DFT results

1. In₃Al₂GaN₃As₃ (No. 8): PBEsol mean distance from the N site to its 4 nearest neighbours 2.168 Å